Computed values

r²SCAN gives a (100)-oriented Ti₂Ga₂Al surface (space group P4/m) a work function Φ of 4.47 eV.